Calculated properties

CdZnTe2 (P3m1), +1.5% uniaxial strain along [11-20], other dimensions held
functional: DFT-PBE
strain-induced change in total energy: 1.035 meV atom⁻¹
tension-positive uniaxial stress: 0.842 GPa

WHfO5 (Pmn2_1, no. 31), -1% equibiaxial strain in (010)
functional: DFT (LDA)
strain-induced change in total energy: 4.249 meV atom⁻¹
avg. in-plane stress (+ = tension): -4.691 GPa

Pt2Mo-type Ni2V (Immm, no. 71), -3% uniaxial deformation along [010], cell otherwise fixed
functional: MACE-MPA-0 (machine-learned potential)
strain-induced change in total energy: 8.737 meV atom⁻¹
tension-positive uniaxial stress: -8.100 GPa

InCu2ScO4 (P2/m, no. 10), -0.5% equibiaxial strain in (001)
functional: SevenNet-0 (machine-learned potential)
strain-induced change in total energy: 0.420 meV atom⁻¹
avg. in-plane stress (+ = tension): -0.983 GPa